{"compound": "NbTa3Ge2C2", "space_group": "P3m1, #156", "method": "r2SCAN meta-GGA", "nearest neighbours (Ta–C) [Å]": 2.20, "nearest neighbours (Nb–C) [Å]": 2.22, "nearest neighbours (Ta–Ge) [Å]": 2.69}